{"compound": "Cu4SnSiS6", "space_group": "Cm, #8", "method": "HSE", "shortest distance from Sn to its first shell of neighbours [Å]": 2.357, "longest distance from Sn to its first shell of neighbours [Å]": 2.512}
{"compound": "SnPb4SeTe4", "space_group": "C2/m, #12", "method": "HSE", "shortest distance from Sn to its first shell of neighbours [Å]": 3.170, "longest distance from Sn to its first shell of neighbours [Å]": 3.176}